| Compound | Symmetry | Functional | Remark | Result |
|---|---|---|---|---|
| Pnma SrZrO3(010) on Cmcm Sr3Sn2O7(100) | - | r2SCAN+rVV10 | - | work of interfacial separation 2.73 J/m²; shortest interatomic distance across the interface 2.09 Å; interface dipole potential 1.44 eV |
| AlOs on amorphous Al2O3 | - | r2SCAN meta-GGA | a learned potential made the glass | vacuum work function of the separated metal slab 4.22 eV; unrelaxed W_ad 2.06 J/m² |
| KMnF3(100) (Pm-3m)/AgBr(100) (Fm-3m) heterointerface | - | r2SCAN+rVV10 with HSE06 band edges | - | valence band discontinuity ΔE_v (positive if higher in the film) -0.382 eV; conduction band discontinuity ΔE_c (positive if higher in the film) 2.75 eV |
| Ta(110) on YOF(0001) (rhombohedral oxyfluoride structure) | - | r2SCAN+rVV10 | this method failed a lab check: a work of adhesion's change between two substrates | work of separation (WoS) 0.620 J/m²; effective work of adhesion min(W_sep, 2γ_metal) 0.620 J/m²; wetting angle θ 142 ° |
| CdZn3Se4 | P-43m | r2SCAN meta-GGA | - | mass density 5.36 g/cm3; energy relative to competing phases 14 meV/atom; crystal binding energy relative to isolated atoms 2.76 eV/atom |
| Rb2S5(001) (P212121)/ZnSe(110) (F-43m) junction | - | r2SCAN+rVV10 | - | work of interfacial separation 0.261 J/m²; shortest interatomic distance across the interface 2.40 Å; interface dipole potential -0.897 eV |
| R-3m B(10-11) on P-3m1 CaMg2As2(0001) | - | r2SCAN+rVV10 with HSE06 band edges | - | valence band discontinuity ΔE_v (positive if higher in the film) 0.374 eV; conduction band discontinuity ΔE_c (positive if higher in the film) 0.584 eV |
| Cu2O(110) (Pn-3m)/NaBr(110) (Fm-3m) heterointerface | - | r2SCAN+rVV10 with HSE06 band edges | - | valence band discontinuity ΔE_v (positive if higher in the film) 2.94 eV; conduction band discontinuity ΔE_c (positive if higher in the film) -0.447 eV |
| P21/c La2Si2O7(011) on P4mm BaTiO3(110) | - | r2SCAN+rVV10 with HSE06 band edges | - | valence band discontinuity ΔE_v (positive if higher in the film) -0.817 eV; conduction band discontinuity ΔE_c (positive if higher in the film) 2.85 eV |
| YCu5(10-10) (P6/mmm)/CaPtF6(01-12) (R-3) stack | - | r2SCAN+rVV10 with HSE06 band edges | this method failed a lab check: a barrier's change between two metals on one substrate | n-type Schottky barrier 1.18 eV; p-type Schottky barrier 3.46 eV |
| R-3c Ga2O3(01-12) on P63/mmc MoS2(0001), fit 2 | - | r2SCAN+rVV10 | - | work of interfacial separation 0.474 J/m²; shortest interatomic distance across the interface 2.91 Å; interface dipole potential 0.366 eV |
| La2Ga6Al | Amm2 | r2SCAN meta-GGA | - | first-step mass gain due to Mg uptake 1.5 % |